DFT results

We ran r2SCAN+DMFT at 1500 K with a fixed double counting on Mn2VGa (Fm-3m) (double counting: fixed, bands: r2scan, kelvin: 1500) and found that its sensitivity of the electrical resistivity to a factor-of-ten decrease in the assumed scattering rate is 6 % and its paramagnetic DMFT electronic thermal conductivity at 1500 K is 16.1 W m-1 K-1.

When MnRuSn (C2/m) is calculated with r2SCAN+DMFT at 600 K with a fixed double counting, the sensitivity of the electrical resistivity to a factor-of-ten decrease in the assumed scattering rate is 4 %, the paramagnetic-state power factor at 600 K from dynamical mean-field theory is 0.2 μW/(cm K²) and the DMFT electronic thermal conductivity κe at 600 K is 8.27 W m-1 K-1.